1. HfWO5 (Pmn21), +2% biaxial strain in the (100) plane, other dimensions held: PBE CBM effective mass 0.86 m0
2. ScGaO3 (#161), uniaxial [0001] strain of -2%: GLLB-SC CBM effective mass 0.49 m0